Simulation summary

| Crystal | Space group | Case | Method | Remark | Result | measured |
|---|---|---|---|---|---|---|
| IOF3 (iodine oxide trifluoride) | P212121 | - | DFT-HSE06 | - | calculated Eg^dir 4.96 eV | - |
| zircon gadolinium orthovanadate | - | temperature: 300, grain: 20 | Boltzmann equation in the hybrid HSE06 | - | phonon ⟨Γ/ω⟩ at 300 K (HSE06, BTE) 1.92 %; off-diagonal share of the lattice thermal conductivity at 300 K in an HSE06 BTE calculation 4.92 % | - |
| CdGa4Sb4Se | R3m | - | HSE06+D3 | - | average volume per atom 27.7 A^3/atom | - |
| Sc2GeO5 | C2/c | - | r2SCAN+rVV10 | - | enthalpy of formation -3.12 eV atom⁻¹ | - |
| LiFeP | P4/nmm | gap: HSE06, wavelength: 365, period: 100, width: 30, height: 150 | Meep, on r2SCAN | - | WGP extinction ratio at 365 nm 17.6 dB; TM transmittance of the wire-grid polarizer at 365 nm 65 % | - |
| chalcopyrite cadmium tin diphosphide | I-42d | - | DFT-r2SCAN | - | high-frequency dielectric constant ε∞ (r2SCAN) 10.70 | electronic permittivity = 10 (chalcopyrite) |
| Sr2IrGa | R3m | - | r2SCAN, with independent particles | - | k (film, λ = 365 nm) 1.93; film RI at 365 nm 1.18 | - |
| (011) V5GaC2 surface | Immm | - | DFT-r2SCAN | - | work function 3.94 eV | - |
| K2Ga(CO3)(PO4) | P21/m | - | DFT-HSE06 | - | calculated band gap Eg 6.00 eV | - |
| olivine-type magnesium thioaluminate | - | - | DFT-r2SCAN | - | κph,a (300 K, r2SCAN BTE) 3.54 W m⁻¹ K⁻¹; κ_lat,b (300 K, BTE, r2SCAN) 5.39 W m⁻¹ K⁻¹; lattice thermal conductivity along [001] at 300 K obtained by solving the BTE with r2SCAN force constants 7.30 W m⁻¹ K⁻¹; MFP below which phonons contribute 50% of κ_lat at 300 K (r²SCAN, BTE) 33.3 nm; isotropic average of the lattice thermal conductivity tensor at 300 K without isotopic disorder (phonon Boltzmann equation, r2SCAN meta-GGA) 5.48 W m⁻¹ K⁻¹; relative weight of four-phonon processes in the scattering of heat-conducting phonons at 300 K (r2SCAN Boltzmann transport) 5.0 % | - |
| tetragonal double perovskite Sr2CaWO6 | - | - | DFT-r2SCAN | - | net spin moment 0.00 μB per atom | - |
| (100) Zr3P surface | P42/n | - | DFT-r2SCAN | - | work function 3.34 eV | - |
| NP-LaPdSn | - | - | r2SCAN, for the best-conducting or the mean polarisation | above a zero of ε1 at 0.90 eV that is too damped to count | lowest plasmon energy for the most conductive or the average polarisation 12.46 eV | - |
| Mg2HgCdSe4 | I-42m | temperature: 300 | Boltzmann equation in the hybrid HSE06 | - | direction-averaged lattice thermal conductivity κ_lat at 300 K from the HSE06 phonon BTE 2.84 W m⁻¹ K⁻¹; lattice thermal conductivity along the least conductive direction at 300 K (BTE, HSE06) 2.06 W m⁻¹ K⁻¹; highest-to-lowest directional ratio of lattice thermal conductivity κl at 300 K obtained by solving the BTE with HSE06 1.57; phonon ⟨Γ/ω⟩ at 300 K (HSE06, BTE) 1.89 %; off-diagonal share of the lattice thermal conductivity at 300 K in an HSE06 BTE calculation 3.24 % | - |
| Ti2WO6 | P-31m | - | r2SCAN+U | - | average volume per atom 10.7 A^3/atom | - |
| Ba2LuNbO6 | Fm-3m | - | DFT-r2SCAN | - | enthalpy of formation -3.41 eV atom⁻¹ | - |
| Ta2NbSe2S4 | Cm | - | optB88-vdW | - | enthalpy of formation -1.04 eV atom⁻¹ | - |
| ordered Mg0.5Hg0.5Se | I-42d | temperature: 300, grain: 20 | DFT-PBEsol | - | lattice thermal conductivity κl parallel to c at T = 300 K from Boltzmann transport calculations with the PBEsol functional 0.88 W m⁻¹ K⁻¹ | - |
| AcSb | Fm-3m | - | r2SCAN+rVV10 | - | net spin moment 0.00 μB per atom | - |
| NbO(AsO4) | Cc | - | DFT-r2SCAN | - | incompressibility 57 GPa | - |
| ScTi3 | P63/mmc | - | Meep, on r2SCAN | - | WGP extinction ratio at 193 nm 9.0 dB; TM transmittance of the wire-grid polarizer at 193 nm 21 % | - |
| Rh2HfSi | Fm-3m | - | DFT-r2SCAN | - | average interband ε2 from 800 to 2500 nm 14.6; ⟨σ_abs⟩/V over the 700–1350 nm band for a small sphere in H₂O 8.0 μm² per μm³; ⟨σ_abs⟩/V over the 400–700 nm band for a small sphere in H₂O 7.1 μm² per μm³ | - |
| ZrV2O6 | Cm | - | DFT-r2SCAN | the magnetic order is undecided | net spin moment 0.22 μB per atom | - |
| Cu2MgGeSe4 | I-4 | - | DFT-r2SCAN | - | high-frequency dielectric constant ε∞ (r2SCAN) 10.06 | - |